{"compound": "hexagonal ordered W0.75Mo0.25S2", "space_group": "P-6m2", "method": "r2SCAN+rVV10 and r2SCAN", "C11 [GPa]": 250, "C12 [GPa]": 59.9, "C13 [GPa]": 10.1, "C33 [GPa]": 48.9, "C44 [GPa]": 15.8}
{"compound": "Mn(SO2)2(AsF6)2", "space_group": "Fdd2", "method": "r2SCAN+U and HSE06", "C11 [GPa]": 24.4, "C12 [GPa]": 13.1, "C13 [GPa]": 8.9, "C22 [GPa]": 26.4, "C23 [GPa]": 8.9, "C33 [GPa]": 9.5}
{"compound": "ε-InSe", "method": "r2SCAN+rVV10 and r2SCAN", "C11 [GPa]": 70.7, "C12 [GPa]": 24.7, "C13 [GPa]": 12.7, "C33 [GPa]": 32.3, "C44 [GPa]": 9.9}
{"compound": "orthorhombic Ag2MnSnS4", "space_group": "Pmn2_1", "method": "r2SCAN and PBEsol+U", "C44 [GPa]": 12.0, "C55 [GPa]": 11.7, "C66 [GPa]": 11.2}
{"compound": "monoclinic MgIn2Te2Se2", "space_group": "C2", "method": "r2SCAN+rVV10 and r2SCAN", "C11 [GPa]": 67.1, "C12 [GPa]": 26.4, "C13 [GPa]": 10.7, "C22 [GPa]": 40.6, "C23 [GPa]": 23.6, "C33 [GPa]": 44.6}
{"compound": "La13Gd3O24", "space_group": "C2", "method": "r2SCAN and HSE06", "C44 [GPa]": 53.8, "C55 [GPa]": 35.9, "C66 [GPa]": 50.5, "C15 [GPa]": -0.4, "C25 [GPa]": -0.1, "C35 [GPa]": -0.5}
{"compound": "Sr2MnAs2", "space_group": "Cmc21", "method": "r2SCAN+rVV10 and HSE06", "C44 [GPa]": 25.6, "C55 [GPa]": 36.8, "C66 [GPa]": 34.6}
{"compound": "rhombohedral Y(HCO2)3", "space_group": "R3m", "method": "DFT (r2SCAN)", "C11 [GPa]": 152, "C12 [GPa]": 80.6, "C13 [GPa]": 55.5, "C33 [GPa]": 140, "C44 [GPa]": 37.1, "C14 [GPa]": -8.2}
{"compound": "monoclinic KYP4O12", "space_group": "P2_1", "method": "DFT (r2SCAN)", "C11 [GPa]": 108, "C12 [GPa]": 20.7, "C13 [GPa]": 38.1, "C22 [GPa]": 100, "C23 [GPa]": 35.3, "C33 [GPa]": 116}
{"compound": "orthorhombic Tl2S5", "space_group": "P2_12_12_1", "method": "r2SCAN+rVV10 and r2SCAN", "C44 [GPa]": 6.2, "C55 [GPa]": 7.3, "C66 [GPa]": 6.3}
{"compound": "CaGeSe2", "space_group": "Pm", "method": "r2SCAN+rVV10 and r2SCAN", "C11 [GPa]": 75.5, "C12 [GPa]": 38.5, "C13 [GPa]": 9.4, "C22 [GPa]": 94.8, "C23 [GPa]": 11.7, "C33 [GPa]": 105}
{"compound": "monoclinic MnFe3Te4", "space_group": "Cm", "method": "r2SCAN+U and HSE06", "C44 [GPa]": 15.3, "C55 [GPa]": 16.1, "C66 [GPa]": 8.0, "C15 [GPa]": -1.1, "C25 [GPa]": 0.2, "C35 [GPa]": -0.4}
{"compound": "orthorhombic YAlO3", "space_group": "Pmc2_1", "method": "DFT (r2SCAN)", "C44 [GPa]": 87.6, "C55 [GPa]": 137, "C66 [GPa]": 120}
{"compound": "orthorhombic ordered Cd0.5Zn0.5O", "space_group": "Cmc2_1", "method": "DFT (r2SCAN)", "C44 [GPa]": 50.9, "C55 [GPa]": 38.3, "C66 [GPa]": 12.3}
{"compound": "CuMgInTe3", "space_group": "Cm", "method": "r2SCAN+rVV10 and r2SCAN", "C11 [GPa]": 78.3, "C12 [GPa]": 27.3, "C13 [GPa]": 34.0, "C22 [GPa]": 75.9, "C23 [GPa]": 36.3, "C33 [GPa]": 69.2}
{"compound": "monoclinic Ag4CdSi2S7", "space_group": "Cc", "method": "DFT (r2SCAN)", "C11 [GPa]": 74.8, "C12 [GPa]": 36.9, "C13 [GPa]": 47.5, "C22 [GPa]": 65.2, "C23 [GPa]": 41.3, "C33 [GPa]": 82.7}
{"compound": "orthorhombic FeAlO3", "method": "r2SCAN+U and HSE06", "C44 [GPa]": 92.7, "C55 [GPa]": 75.3, "C66 [GPa]": 110}
{"compound": "Cu2CdGeSe2S2", "space_group": "Fmm2", "method": "DFT (r2SCAN)", "C44 [GPa]": 35.6, "C55 [GPa]": 36.7, "C66 [GPa]": 16.3}
{"compound": "CaP2N4", "space_group": "Cc", "method": "DFT (r2SCAN)", "C46 [GPa]": -8.4}
{"compound": "rhombohedral MgCrTi(PO4)3", "space_group": "R3c", "method": "r2SCAN+U and HSE06", "C11 [GPa]": 258, "C12 [GPa]": 115, "C13 [GPa]": 85.4, "C33 [GPa]": 206, "C44 [GPa]": 68.2, "C14 [GPa]": -2.2}
{"compound": "monoclinic AuBrF6", "space_group": "P2_1", "method": "r2SCAN+rVV10 and r2SCAN", "C11 [GPa]": 28.3, "C12 [GPa]": 11.7, "C13 [GPa]": 9.4, "C22 [GPa]": 31.2, "C23 [GPa]": 11.0, "C33 [GPa]": 33.3}
{"compound": "orthorhombic Ag2CdGeS4", "space_group": "Pmn2_1", "method": "DFT (r2SCAN)", "C11 [GPa]": 77.1, "C12 [GPa]": 47.3, "C13 [GPa]": 40.5, "C22 [GPa]": 80.8, "C23 [GPa]": 50.0, "C33 [GPa]": 99.9}
{"compound": "orthorhombic Sr3LaMnCrO8", "space_group": "Amm2", "method": "r2SCAN+U and HSE06", "C11 [GPa]": 268, "C12 [GPa]": 88.6, "C13 [GPa]": 87.3, "C22 [GPa]": 263, "C23 [GPa]": 84.5, "C33 [GPa]": 273}
{"compound": "tetragonal MgAl2Te4", "space_group": "I-4", "method": "r2SCAN+rVV10 and r2SCAN", "C16 [GPa]": 0.9}